Q: What does GGA-PBE give for C replacing N (next to 3 Ga and 1 Sc) in ScGa2N3 (P63mc) (site fraction 1/24)?
A: The net spin magnetic moment per cell is 1 μ_B and the largest on-site spin moment is 0.406 μ_B.

Task: estimate the GGA-PBEsol result for the (100) surface of NbGeSb (P4/nmm) (7.4 Å film).
Answer: surface energy per unit area 1.7 J m⁻²